Simulation summary

amorphous Si3N4 with 4.3 NH2 and 4.3 NH per nm², reaction N-H* + HfCp(NMe2)3 → N-Hf(C5H5)(NMe2)2* + HNMe2 (HfCp(NMe2)3 = (cyclopentadienyl)tris(dimethylamido)hafnium) at a full inhibitor layer of acetylacetone (enol) (bound by Hacac + NH2* → C5H7O2* + NH3; 3.4 per nm²), less one molecule per cell,, 1.16 nm² cell / ωB97M-V//r2SCAN+rVV10 (remark: not checked against measurements; from a constrained structure, not a true saddle; its edge-sharing tetrahedra may be unusually reactive; one patch of a glass that a learned potential made; the slab has a lower form) / ΔE_TS (vs. separated reactants): 1.04 eV / activation barrier relative to the adsorbed state: 2.10 eV / transition-state destabilization by the inhibitor (positive if raised), inhibited minus uninhibited surface at their respective best sites: 1.58 eV